Computed values

hexagonal Hf2S [P63/mmc]
functional: BLYP
remark: doubtful
mean density of states in a window of roughly ±0.2 eV centred on EF: 0.462 states/eV per atom

trigonal AuCuPd2Sn4 [P-3m1], on the lattice of Co2AuCuSn4
functional: DFT-PBEsol
mean density of states in a window of roughly ±0.2 eV centred on EF: 0.342 states/eV per atom

tetragonal ordered Mg0.5Cd0.5Se [I-42d]
functional: PET-MAD-S 1.6 (machine-learned potential)
elastic tensor component C44: 24.25 GPa
νH: 0.342
speed of sound (longitudinal, polycrystalline): 3.973 km s⁻¹
transverse elastic wave velocity in the polycrystal: 1.948 km s⁻¹
ΘD (elastic): 215.8 K

orthorhombic AuCuY2 [Pmc21], on the lattice of La2AuCu
functional: DFT-HSE06
calculated bandgap: 0.00 eV

tetragonal Li8Pd [I4/mmm]
functional: MACE-MPA-0 (machine-learned potential)
remark: without LO-TO splitting
highest phonon wavenumber at q = 0 (without LO–TO splitting): 356 cm-1

tetragonal Cu3FeTi4 [P4/mmm]
functional: DFT-r2SCAN
remark: doubtful
elastic tensor component C13: 120.5 GPa
elastic tensor component C33: 169.9 GPa
elastic tensor component C44: 56.63 GPa
maximum site-projected spin moment: 1.708 μB
νH: 0.358
speed of sound (longitudinal, polycrystalline): 5.509 km s⁻¹

cubic PbSnV6 [Pm-3]
functional: DFT-HSE06
remark: without LO-TO splitting
highest phonon wavenumber at q = 0 (without LO–TO splitting): 265 cm-1

tetragonal AuFe2MoN [P4/mmm]
functional: PET-OMat-S (machine-learned potential)
formation energy per atom: -0.07 eV atom⁻¹

trigonal Br2GeLa2 [P-3m1]
functional: PBEsol+D3(BJ)
calculated bandgap: 0.30 eV

orthorhombic BaO3Si, at 1.5 GPa
functional: DD-r2SCANH
calculated direct band gap: 8.380 eV

MgV2O5 [Cmcm], +3.38% shear strain between [001] and [100]
functional: DFT-PBEsol
maximum site-projected spin moment: 0.983 μB
strain energy per atom: 3.481 meV per atom
shear stress σs: 2.618 GPa

pyrite-type O2Si
functional: AFQMC
E_coh: 5.971 eV atom⁻¹
observed: O2Si (phase not stated): cohesive energy = 424 kcal/mol

tetragonal Au3Ni5 [I-4m2], spins ferromagnetic
functional: DFT-HSE06
calculated bandgap: 0.00 eV

Ba2MnB2O6 [C2/m], no spin
functional: LDA+U
remark: doubtful: it includes the strain energy of another functional's geometry
total energy relative to the ferromagnetically initialized calculation: 3762 meV per Mn atom

tetragonal BaO6SnTiZr [P4mm], -2.25% biaxial strain in the (001) plane, other dimensions held
functional: DFT-r2SCAN
remark: doubtful
hole eff. mass (directional harmonic avg.): 0.731 m_0

Al5InP2As4 [P3m1], +2% uniaxial strain along [1-100]
functional: TM
calculated bandgap: 0.63 eV

orthorhombic CdCu2O4Sn [Imm2]
functional: DFT-PBEsol
remark: not the ground state
calculated bandgap: 0.00 eV

triclinic HgLi2SSe3Si [P1], P1 order with 67% unlike pairs
functional: DFT-HSE06
cell volume per atom: 23.5 Å³ per atom

In4BAs3Sb2 [Cm], -1% biaxial strain in the (001) plane
functional: PET-MAD-S 1.6 (machine-learned potential)
cell volume per atom: 26.8 Å³ per atom

triclinic BC2Sc2W2 [P1], -1.6% biaxial strain in the (001) plane
functional: DFT-PBEsol
mean density of states in a window of roughly ±0.4 eV centred on EF: 0.407 states/eV per atom
strain energy per atom: 8.638 meV per atom
average of the two in-plane principal stresses (tension taken as positive): -6.791 GPa

orthorhombic Cr3GaHo3 [Cmcm]
functional: DFT-PBE
cell volume per atom: 21.4 Å³ per atom

orthorhombic OSSr [Imm2]
functional: evGW0@r2SCAN
calculated direct band gap: 4.162 eV

trigonal CsNO2 [P3121]
functional: DFT (LDA)
cell volume per atom: 17.7 Å³ per atom

tetragonal Al2NiRu [P4/mmm]
functional: MACE-MPA-0 (machine-learned potential)
bulk elastic modulus: 176 GPa